DFT results

## amorphous Ta2O5 with 4.7 OH per nm², reaction [C4H9S]* + Ru(EtCp)2 → EtCp* + [C4H9S]Ru(EtCp) (Ru(EtCp)2 = bis(ethylcyclopentadienyl)ruthenium) at a full inhibitor layer of butanethiol (bound by BuSH + OH* → C4H9S* + H2O; 3.1 per nm²), less one molecule per cell,, 1.27 nm² cell, gas at 10 Pa
transition-state theory on rev-vdW-DF2//r2SCAN+rVV10 results
remark: not checked against measurements; from a constrained structure, not a true saddle; one patch of a glass that a learned potential made; the products lie above the transition state; the slab has a lower form; with estimated vibrations
log10 of the net rate per site in s⁻¹, ignoring competing reactions (150 °C): -16.5
log10 of the net rate per site in s⁻¹, ignoring competing reactions (250 °C): -13.7
log10 of the net rate per site in s⁻¹, ignoring competing reactions (350 °C): -11.9

## the gas-phase reaction Rh(MeCp)(chd) + NH3 → Rh(NH2)(chd) + MeCpH, chd: 1,3-cyclohexadiene
transition-state theory on CCSD(T)//PBE0-D3(BJ) results
remark: not checked against measurements; the saddle lies below the separated products; the barrier from the reactants' complex may be much higher
log10 of the rate per molecule in s⁻¹ under 100 Pa of the co-reactant (200 °C): -16.7
log10 of the rate per molecule in s⁻¹ under 100 Pa of the co-reactant (300 °C): -13.4
log10 of the rate per molecule in s⁻¹ under 100 Pa of the co-reactant (400 °C): -11.0

## monoclinic (P21/c) ZrO2 with Cr on 12.5% of the cation sites and compensating vacancies on 3.12% of the O sites, stress-free, one quasi-random Zr28Cr4O62 cell
DFT-r2SCAN results
remark: not checked against measurements
shortest edge of the pseudocubic cell: 5.103 Å
middle edge of the pseudocubic cell: 5.207 Å
longest edge of the pseudocubic cell: 5.265 Å

## InGaZnO4 quenched into the amorphous state at 270 K ps⁻¹, H atom (of a hydroxyl; nearest O at 0.974 and 1.82 Å; its O has Ga at 1.86 Å (which has 4 O)) at interstitial H (charge -1; as a hydroxyl; nearest metals Ga at 2.2 Å, Ga at 2.3 Å, Ga at 2.6 Å, Zn at 2.7 Å and Ga at 2.8 Å)
LAK on r2SCAN geometries results
remark: such values missed their lab check, which had only other elements; a learned potential made the glass; metals trap two of the electrons, and in HSE06 such forms are almost never as stable as charge +1; includes a lasting rearrangement of the glass
quadrupole coupling C_Q of ²H: 0.261 MHz
field-gradient asymmetry η: 0.12

## amorphous Al2O3 with 7.2 F atoms/nm², Cl atom (in BCl2; bonded to B; Cl-B 1.84 Å) of reacted BCl3 (split into BCl2 (on O) and Cl (on Al)), coverage 0.90 per nm²
PBEsol ΔSCF on r2SCAN+rVV10 geometries results
remark: its lab check passed, but had no case like this; one small patch, and a learned potential made the glass; the surface is metastable, as it has a lower form; other products may be lower
core-level Cl 2p3/2 binding energy (from the vacuum level of the adsorbate-free surface, calibrated to one measured line): 205.96 eV

## gaseous Ti(NH3), name: amminetitanium
binary-encounter-Bethe (BEB) theory on Hartree-Fock orbitals with an ωB97M-V threshold results
remark: not checked against measurements; Hartree-Fock's electronic state may differ from DFT's
total electron-impact ionization cross section at 50 eV: 9.68 Å²
total electron-impact ionization cross section at 70 eV: 9.20 Å²
total electron-impact ionization cross section at 100 eV: 8.35 Å²
total electron-impact ionization cross section at 200 eV: 6.20 Å²
total electron-impact ionization cross section at 500 eV: 3.55 Å²
total electron-impact ionization cross section at 1000 eV: 2.14 Å²

## reaction Pd(OH)(g) + e⁻ → Pd⁺(g) + OH(g) + 2e⁻
r2SCAN-D4//ωB97X-D3(BJ) results
remark: not checked against measurements
thermochemical threshold energy at 0 K: 10.93 eV

## the reaction CH3N(CH2)CH3* → CH3N(CH)CH3* + H* on Rh(111)
RPBE//rev-vdW-DF2 results
activation barrier from the adsorbed reactant: 0.52 eV

## wurtzite Al0.67Sc0.33N:Ca (6.25% of cation sites) with compensating N vacancies (2.08% of N sites), stress-free, one quasi-random Al29Sc16Ca3N47 cell
DFT-r2SCAN results
remark: not checked against measurements
lattice constant a: 3.320 Å
lattice constant c: 4.986 Å

## rutile TiO2 with 1 Ge for Ti in 8 formula units, (101) film clamped to the lattice of MoO2, space group P1, the ideal rutile cell's axes
DFT-PBEsol results
remark: not checked against measurements; the cell is polar, so this may be a frozen ferroelectric's response; undoped rutile TiO2 comes out much too soft; includes local shifts around the defects
ionic polarization from formal charges: 2.9 μC/cm²

## GaN in the flat-layer P6_3/mmc-type hexagonal structure (planarity imposed), with Ca on 4.17% and Ta on 2.08% of cation sites, stress-free, one quasi-random Ga45Ca2TaN48 cell
DFT-r2SCAN results
remark: not checked against measurements
energy relative to the wurtzite phase: 432.5 meV per formula unit

## a-InZnO (In:Zn = 1:5), Zn atom (bonded to 3 O; to 4 O without the defect; 3.21 Å from the defect) at interstitial H (charge -1; as a hydroxyl; nearest metals Zn at 2.4 Å, Zn at 2.5 Å, Zn at 2.5 Å, Zn at 2.6 Å and Zn at 2.7 Å)
DFT-r2SCAN results
remark: such values missed their lab check; a learned potential made the glass; metals trap two of the electrons, and in HSE06 such forms are almost never as stable as charge +1; includes a lasting rearrangement of the glass
quadrupole coupling C_Q of ⁶⁷Zn: 8.6 MHz
field-gradient asymmetry η: 0.54